Computed values

r2SCAN gives Lu2In (space group Pnma) a magnetization M of 0.0 Bohr magnetons per atom.
r2SCAN+rVV10 gives RbCdAs (space group Pnma) a computed Eg of 0.1 eV.